Calculated properties

With r2SCAN, we obtain for MgHg₂Be₂Te₅ (No. 119) an enthalpy of formation of -0.4 eV per atom.